| Crystal | System | Theory | Remark | Reactive adsorption energy E_ads vs. gas-phase adsorbate (more negative = stronger binding) [eV] |
|---|---|---|---|---|
| SiH2I2 adsorbed on clean Ge(100)-(2×2), primitive cell, buckled dimers | coverage 0.78 per nm², reacted: split into SiH2I (on Ge) and I (on Ge), 1 I-Si bond opened | rev-vdW-DF2//r2SCAN+rVV10 | the same calculation in r2SCAN+rVV10 missed its lab check | -2.04 |
| HF on the chlorinated monoclinic HfO2(-111) slab, terminal Cl at 2.3 nm⁻² and bridging Cl at 6.9 nm⁻² | coverage 0.76 per nm², reacted: split into F (on Hf) and H (on Cl), 1 F-H bond opened | ωB97M-V//r2SCAN+rVV10 | not checked against measurements; other products may be lower | -0.75 |
| acetone adsorbed on α-cristobalite SiO2(101) with 2.4 OSiMe3 and 2.4 OH per nm² | coverage 0.61 per nm², reacted: C4H9O (with CH3 from the surface, on Si) | RPBE-D3//r2SCAN+rVV10 | not checked against measurements; one of several forms of this termination; other products may be lower | -1.39 |
| HexSH adsorbed on bare RuO2(110) | coverage 0.85 per nm², reacted: split into C6H13S (on Ru) and H (on O), 1 S-H bond opened | r2SCAN+rVV10 | this method missed its lab check; the slab's magnetism is unchecked; the slab's magnetism is probably much exaggerated; other products may be lower | -3.11 |
| GaMe3 adsorbed on hydroxylated bixbyite In2O3(111), with 3.4 bridging OH per nm² | coverage 0.56 per nm², reacted: split into GaC2H6 (on O) and CH3 (on O), 1 Ga-C bond opened | r2SCAN+rVV10 | not checked against measurements; electrons probably enter the slab's conduction band, so it's sensitive to the cell and method; other products may be lower | -1.67 |
| SiHMe3 adsorbed on Si(100)-(2×1), with one F on each dimer atom | coverage 0.85 per nm², reacted: split into SiC3H9F (with F from the surface, unbound) and H (on Si), 1 Si-H bond opened | r2SCAN+rVV10 | not checked against measurements; other products may be lower | -1.10 |
| MoO2Cl2/monoclinic ZrO2(-111) adsorption system, bare surface | coverage 0.75 per nm², reacted: split into MoO2Cl (on O and Zr) and Cl (on Zr), 1 Mo-Cl bond opened | HSE06-D3//r2SCAN+rVV10 | not checked against measurements; other products may be lower | -3.24 |
| Si2Cl6 adsorbed on the clean α-Al2O3(0001) surface | coverage 0.73 per nm², reacted: split into Si2Cl5 (on Al and O) and Cl (on Al), 2 Si-Cl bonds opened and 1 Si-Cl bond formed | r2SCAN+rVV10 | not checked against measurements; other products may be lower | -3.24 |
| SiMe3(OMe) adsorbed on bare θ-TaN(0001), ending in Ta | coverage 1.12 per nm², reacted: split into SiC3H9O (on Ta), CH2 (on Ta) and H (on Ta), 1 Si-C and 1 C-H bonds opened | rev-vdW-DF2 | the same calculation in r2SCAN+rVV10 missed its lab check; the surface is metastable, as it has a lower form; other products may be lower | -4.40 |
| Ta(NMe2)5 adsorbed on β-Si3N4(0001) with 6.0 OH and 6.0 NH per nm² | coverage 0.67 per nm², reacted: TaC10H31N5 (with H from the surface, unbound) | rev-vdW-DF2//r2SCAN+rVV10 | not checked against measurements; the surface is metastable, as it has a lower form; other products may be lower | -1.27 |
| acetic acid adsorbed on bare β-Ga2O3(010) | coverage 0.73 per nm², reacted: split into C2H3O2 (on Ga) and H (on O), 1 O-H bond opened | r2SCAN+rVV10 | the surface is metastable, as it has a lower form; other products may be lower | -3.43 |
| tBuCOOH adsorbed on Si0.5Ge0.5(100)-(2×1), with one H on each dimer atom | coverage 0.82 per nm², reacted: C5H11O2 (with H from the surface, on Si) | RPBE-D3//r2SCAN+rVV10 | not checked against measurements; one random arrangement of the alloy; other products may be lower | -0.92 |
| PCl3 on unpassivated, bare Cu(111) | coverage 1.14 per nm², reacted: split into P (on Cu) and 3 × Cl (on Cu), 3 P-Cl bonds opened | rev-vdW-DF2 | the same calculation in r2SCAN+rVV10 missed its lab check; other products may be lower | -3.35 |
| XeF2 adsorbed on bare Mo(110) | coverage 0.89 per nm², reacted: split into Xe (on Mo) and 2 × F (on Mo), 2 Xe-F bonds opened | r2SCAN+rVV10 | this method missed its lab check | -7.53 |
| SiMe3(NMe2) adsorbed on bare AlN(10-10) | coverage 1.08 per nm², reacted: split into SiC4H12N (on Al and N) and CH3 (on Al), 1 Si-C bond opened | ωB97M-V//r2SCAN+rVV10 | not checked against measurements; other products may be lower | -4.01 |
| CoCp(CO)2 adsorbed on bare Ir(111) | coverage 0.98 per nm², reacted: split into CoC5H5 (on Ir) and 2 × CO (on Ir), 2 Co-C bonds opened | rev-vdW-DF2 | the same calculation in r2SCAN+rVV10 missed its lab check; other products may be lower | -3.90 |
| SiH4 on unpassivated, bare Ni(111) | coverage 1.20 per nm², reacted: split into SiH3 (on Ni) and H (on Ni), 1 Si-H bond opened | vdW-DF2 | the same calculation in r2SCAN+rVV10 missed its lab check | -0.82 |
| NH3 on GaN(0001) where there are three Cl to every four outermost Ga atoms | coverage 0.95 per nm², reacted: its N on 1 Ga, Cl came loose from the slab, and in the surface 4 Ga-Cl bonds opened and 1 Ga-Cl bond formed | HSE06-D3//r2SCAN+rVV10 | not checked against measurements; the slab has an unscreened polarization field; other products may be lower | -1.55 |
| SiH3(NMe2) adsorbed on Ru(0001), with a quarter layer of O in hcp hollows (2×2) | coverage 0.99 per nm², reacted: split into SiC2H7N (on Ru) and 2 × H (on Ru), 2 Si-H bonds opened | vdW-DF2 | not checked against measurements; other products may be lower | -1.27 |
| AlMe2Cl adsorbed on fluorinated wurtzite ZnO(10-10), with 11.9 F per nm² | coverage 0.75 per nm², reacted: split into AlC2H6 (on F, O and Zn) and Cl (on Zn), 1 Al-Cl bond opened | r2SCAN+rVV10 | not checked against measurements; counts from the monomer, though the vapour can be largely dimers; the surface is metastable, as it has a lower form; other products may be lower | -2.41 |
| HF on unpassivated TiC(100) | coverage 0.82 per nm², reacted: split into F (on Ti) and H (on C), 1 F-H bond opened | vdW-DF2 | the same calculation in r2SCAN+rVV10 missed its lab check; other products may be lower | -2.11 |
| HF adsorbed on bare anatase TiO2(001) | coverage 0.78 per nm², reacted: split into F (on Ti) and H (on O), 1 F-H bond opened | ωB97M-V//r2SCAN+rVV10 | not checked against measurements; the real surface's reconstruction is left out | -2.59 |
| GaMe3 adsorbed on bare In0.5Ga0.5As(110) | coverage 0.69 per nm², reacted: split into GaC2H6 (on As) and CH3 (on Ga), 1 Ga-C bond opened | RPBE-D3//r2SCAN+rVV10 | the same calculation in r2SCAN+rVV10 missed its lab check; the alloy is an ordered stand-in; other products may be lower | -1.14 |
| F2 on unpassivated NiAl(110) | coverage 1.08 per nm², reacted: split into 2 × F (on Al), 1 F-F bond opened | rev-vdW-DF2 | the same calculation in r2SCAN+rVV10 missed its lab check | -7.46 |
| Ta(NMe2)5 adsorbed on amorphous InGaZnO4 with 6.9 OH per nm² | coverage 0.86 per nm², reacted: TaC10H31N5 (with H from the surface, on Ga and O) | rev-vdW-DF2//r2SCAN+rVV10 | not checked against measurements; one small patch, and a learned potential made the glass; the surface is metastable, as it has a lower form; other products may be lower | -1.65 |
| HCl adsorption on the pristine 2×1 diamond(100) surface with symmetric dimers | coverage 0.99 per nm², reacted: split into Cl (on C) and H (on C), 1 Cl-H bond opened | HSE06-D3//r2SCAN+rVV10 | the same calculation in r2SCAN+rVV10 missed its lab check; other products may be lower | -2.79 |
| AlHMe2 adsorbed on TiN(111), with a full layer of NH in the places of the next N | coverage 1.08 per nm², reacted: split into AlC2H6 (on N) and H (on N), 1 Al-H bond opened | rev-vdW-DF2 | not checked against measurements; an idealized termination; counts from the monomer, though the vapour can be largely dimers; other products may be lower | -1.38 |
| SiCl4 adsorbed on fluorinated rutile SnO2(110) with 4.7 terminal and 4.7 bridging F per nm² | coverage 0.78 per nm², reacted: split into SiFCl3 (with F from the surface, unbound) and Cl (on Sn), 1 Si-Cl bond opened | rev-vdW-DF2//r2SCAN+rVV10 | not checked against measurements; depends on the slab's thickness; other products may be lower | -1.06 |